{"formula": "InAl2N2As", "sg": "Cm, no. 8", "case": "phosphorus substitutional on nitrogen (P_N) (site 1 of 4), 1 in 12", "xc": "r2SCAN+SOC", "remark": "doubtful: it includes the strain energy of another functional's geometry", "substitution energy [eV]": 0.55}
{"formula": "Pb2ZrNbO6", "sg": "R3m", "case": "Ag substituting for Pb (site 1 of 2), 1 in 8", "xc": "HSE06", "remark": "doubtful", "substitution energy [eV]": -0.63}
{"formula": "beta-LiFePO4", "case": "copper substitutional on iron (Cu_Fe), 1 in 4", "xc": "r2SCAN+rVV10", "remark": "doubtful: the reference from which the result counts may be unsound", "substitution energy [eV]": 1.04}
{"formula": "Ga5Al3N4P4", "sg": "R3m, no. 160", "case": "carbon substitutional on nitrogen (C_N) (site 2 of 4), 1 in 12", "xc": "rVV10", "remark": "doubtful: it includes the strain energy of another functional's geometry", "substitution energy [eV]": 2.25}
{"formula": "A15 V3Ge", "case": "arsenic substitutional on germanium (As_Ge), 1 in 8", "xc": "r2SCAN", "substitution energy [eV]": -0.63}
{"formula": "NbMo3Se8", "sg": "P-6m2", "case": "As substituting for Se (site 2 of 4), 1 in 24", "xc": "rev-vdW-DF2", "substitution energy [eV]": 1.43}
{"formula": "TiAl5", "sg": "C2/m", "case": "In substituting for Al (site 1 of 3), 1 in 30", "xc": "HSE06", "substitution energy [eV]": 0.79}
{"formula": "VHf2TaC4", "sg": "R-3m", "case": "Nb substituting for Hf, 1 in 8", "xc": "HSE06", "substitution energy [eV]": 0.76}